DFT results

At the r²SCAN ΔSCF level, a pair made of a selenium monovacancy and interstitial hydrogen in zinc-blende ZnSe (F-43m) (charge +1, atom: Zn with 1 H at 1.78 Å and 3 Se at 2.45 to 2.55 Å, 1.8 Å from the defect) (remark: such values missed their lab check, which had only other elements) shows a ΔBE(Zn 2p) vs. defect-free bulk of 0.50 eV, an initial-state component of the zinc 2p XPS chemical shift, referenced to the defect-free host of 0.47 eV and a final-state contribution to the Zn 2p core-level shift relative to the perfect crystal of 0.03 eV.
According to r²SCAN ΔSCF, a Zn atom (neighbours O at 1.95, 1.95 and 2.01 Å; H at 1.60 Å; nearest metal Zn at 2.67 Å; 1.6 Å from the defect) at an O vacancy holding one H (charge -1; as H on metal; the missing O was bonded to 4 Zn; nearest metals Zn at 1.7 Å, Zn at 1.7 Å, Zn at 1.9 Å, Zn at 2.3 Å and Zn at 3.2 Å) in a-In-Zn-O (cation ratio In:Zn = 1:2) (remark: not checked against measurements; a learned potential made the glass; it may ionize in a larger cell; metals trap two of the electrons, and in HSE06 such forms are almost never as stable as charge +1; without the cell's charged background, about 0.2 eV higher per unit of positive charge) has a Zn 2p core-level binding energy shift relative to the Zn average in the defect-free film of 0.33 eV.
According to PBEsol ΔSCF on HSE06 geometries, a Zn atom (bonded to 4 O at 1.93 to 2.15 Å; 3.7 Å from the defect's centre; 1.1 Å into the amorphous InGaZnO4 from the interface) at an O vacancy with added H (charge +3; 2.4 Å into the amorphous InGaZnO4 from the interface) in a stack of amorphous SiO2 on amorphous InGaZnO4 (model 2) (remark: atoms' shifts narrowly missed their lab check; one small model of the interface; includes a wider rearrangement of the stack; an unsure alignment; atoms move off their sites; the passivant doesn't stay bonded at the defect) has a Zn 2p core-electron binding energy shift (ΔCEBE), zeroed at the interior average of the amorphous InGaZnO<sub>4</sub> film without the defect of 0.43 eV, an initial-state component of the Zn 2p binding-energy shift, referenced to the average peak position inside the pristine a-InGaZnO<sub>4</sub> of 0.21 eV and a ΔBE(Zn 2p), final-state component, w.r.t. avg. BE inside defect-free a-InGaZnO<sub>4</sub> of 0.22 eV.
At the HSE06 ΔSCF on r²SCAN geometries level, a Zn atom (with a share of the trapped electrons; neighbours O at 1.94 and 1.98 Å; nearest metal Zn at 2.58 Å; 2.56 Å from the defect) at an O vacancy holding one H (charge -1; as H on metal; the missing O was bonded to 1 Ga and 3 Zn; nearest metals Ga at 1.8 Å, Zn at 2.6 Å, Zn at 2.6 Å, Zn at 2.7 Å and Ga at 2.8 Å) in amorphous Ga-Zn oxide (Ga:Zn = 1:1) (remark: not checked against measurements; a learned potential made the glass; metals trap two of the electrons; includes a lasting rearrangement of the glass; without the cell's charged background, about 0.2 eV higher per unit of positive charge) shows a Zn 2p core-level binding energy shift relative to the Zn average in the defect-free film of 0.59 eV.
According to LAK ΔSCF on r²SCAN geometries, the nearest metal to an H on metal at an O vacancy holding one H (charge -1; with two electrons trapped on metals) in amorphous In-Ga-Zn oxide (In:Ga:Zn = 3:2:1) (remark: not checked against measurements; a learned potential made the glass; without the cell's charged background, about 0.2 eV higher per unit of positive charge; most sites may ionize in a larger cell; some sites include a lasting rearrangement of the glass; most sites are probably less stable than at charge +1) has a highest Zn 2p core-level shift among 4 Zn sites, relative to the mean Zn 2p binding energy of the defect-free film of 0.43 eV.
At the LAK ΔSCF on r²SCAN geometries level, a Zn atom (neighbours O at 1.90, 1.92, 1.96 and 2.38 Å; nearest metal Zn at 2.58 Å; 2.24 Å from the defect) at an O vacancy (charge +2; the missing O was bonded to 4 Zn; nearest metals Zn at 1.6 Å, Zn at 1.9 Å, Zn at 2.2 Å, Zn at 2.5 Å and Zn at 3.1 Å) in a-Ga-Zn-O (cation ratio Ga:Zn = 1:5) (remark: not checked against measurements; a learned potential made the glass; includes a lasting rearrangement of the glass; without the cell's charged background, about 0.2 eV higher per unit of positive charge) shows a Zn 2p core-level binding energy shift relative to the Zn average in the defect-free film of 0.63 eV.
According to HSE06 ΔSCF on r²SCAN geometries, a Zn atom (with a share of the trapped electrons; neighbours O at 1.89, 1.94 and 2.10 Å; nearest metal Zn at 2.44 Å; 2.51 Å from the defect) at interstitial H (charge -1; as a hydroxyl; nearest metals Zn at 2.5 Å, Ga at 2.7 Å, Zn at 2.7 Å, In at 2.9 Å and In at 2.9 Å) in amorphous 2:1:3 indium-gallium-zinc oxide (remark: not checked against measurements; a learned potential made the glass; it may ionize in a larger cell; metals trap two of the electrons, and in HSE06 such forms are almost never as stable as charge +1; includes a lasting rearrangement of the glass; without the cell's charged background, about 0.2 eV higher per unit of positive charge) has a Zn 2p core-level binding energy shift relative to the Zn average in the defect-free film of -0.16 eV.
At the r²SCAN ΔSCF level, a Zn atom (with a share of the trapped electrons; neighbours O at 1.93 and 1.96 Å; nearest metal Zn at 2.51 Å; 1.59 Å from the defect) at an O vacancy with one H 2.7 Å away (charge -1; as H on metal; the missing O was bonded to 4 Zn; the metals nearest to the vacant site are Zn at 1.6 Å, Zn at 1.7 Å, Zn at 1.7 Å, Zn at 2.8 Å and Zn at 3.1 Å) in a-In-Zn-O (cation ratio In:Zn = 1:5) (remark: not checked against measurements; a learned potential made the glass; metals trap two of the electrons, and in HSE06 such forms are almost never as stable as charge +1; without the cell's charged background, about 0.2 eV higher per unit of positive charge) shows a Zn 2p core-level binding energy shift relative to the Zn average in the defect-free film of 0.47 eV.
At the HSE06 ΔSCF on r²SCAN geometries level, a Zn atom (with a share of the trapped electrons; neighbours O at 2.00, 2.18 and 2.30 Å; nearest metal Zn at 2.44 Å; 2.8 Å from the defect) at an O vacancy holding one H (charge -1; as H on metal; the missing O was bonded to 1 Ga and 3 Zn; nearest metals Ga at 1.8 Å, Zn at 2.1 Å, Zn at 2.2 Å, Zn at 2.8 Å and Zn at 3.2 Å) in a-Ga-Zn-O (cation ratio Ga:Zn = 1:2) (remark: not checked against measurements; a learned potential made the glass; metals trap two of the electrons, and in HSE06 such forms are almost never as stable as charge +1; without the cell's charged background, about 0.2 eV higher per unit of positive charge) shows a Zn 2p core-level binding energy shift relative to the Zn average in the defect-free film of 0.28 eV.
At the HSE06 ΔSCF on r²SCAN geometries level, a Zn atom (neighbours O at 1.90, 1.98 and 2.04 Å; H at 1.72 Å; nearest metal Ga at 2.91 Å; 1.72 Å from the defect) at interstitial H (charge -1; as H on metal; nearest metals Zn at 1.7 Å, Zn at 1.7 Å, Ga at 2.5 Å, Ga at 3.1 Å and Ga at 3.3 Å) in a-Ga-Zn-O (cation ratio Ga:Zn = 2:1) (remark: not checked against measurements; a learned potential made the glass; usually not the lowest form at this charge; includes a lasting rearrangement of the glass; without the cell's charged background, about 0.2 eV higher per unit of positive charge) shows a Zn 2p core-level binding energy shift relative to the Zn average in the defect-free film of 0.16 eV.
At the HSE06 ΔSCF on r²SCAN geometries level, a Zn atom (neighbours O at 2.02, 2.04, 2.14 and 2.38 Å; H at 1.65 Å; nearest metal Ga at 2.82 Å; 1.65 Å from the defect) at an O vacancy with one H 2.3 Å away (charge -1; as H on metal; the missing O was bonded to 2 In and 1 Ga; the metals nearest to the vacant site are Ga at 1.4 Å, In at 1.8 Å, In at 2.2 Å, Ga at 3.3 Å and Zn at 3.5 Å) in amorphous InGaZnO4 (cooled at 3 K/ps) (remark: not checked against measurements; a learned potential made the glass; metals trap two of the electrons, and in HSE06 such forms are almost never as stable as charge +1; without the cell's charged background, about 0.2 eV higher per unit of positive charge) shows a Zn 2p core-level binding energy shift relative to the Zn average in the defect-free film of -0.04 eV.
At the LAK ΔSCF on r²SCAN geometries level, a Zn atom (neighbours O at 1.90, 1.93 and 2.11 Å; H at 1.55 Å; nearest metal Zn at 2.55 Å; 1.55 Å from the defect) at an O vacancy with one H 3.5 Å away (charge -1; as H on metal; the missing O was bonded to 1 In and 3 Zn; the metals nearest to the vacant site are Zn at 1.5 Å, Zn at 2.0 Å, Zn at 2.1 Å, In at 2.1 Å and In at 3.5 Å) in a-In-Zn-O (cation ratio In:Zn = 1:3) (remark: not checked against measurements; a learned potential made the glass; it may ionize in a larger cell; metals trap two of the electrons, and in HSE06 such forms are almost never as stable as charge +1; without the cell's charged background, about 0.2 eV higher per unit of positive charge) shows a Zn 2p core-level binding energy shift relative to the Zn average in the defect-free film of 0.22 eV.
According to LAK ΔSCF on r²SCAN geometries, a Zn atom (neighbours O at 1.94, 1.95 and 1.97 Å; H at 1.66 Å; nearest metal Zn at 2.77 Å; 1.66 Å from the defect) at an O vacancy holding two H (charge 0; as two H on metals; the missing O was bonded to 2 In and 2 Zn; nearest metals In at 2.1 Å, Zn at 2.3 Å, In at 2.4 Å, Zn at 2.6 Å and Zn at 3.7 Å) in amorphous 5:1:3 indium-gallium-zinc oxide (remark: not checked against measurements; a learned potential made the glass) has a Zn 2p core-level binding energy shift relative to the Zn average in the defect-free film of 0.23 eV.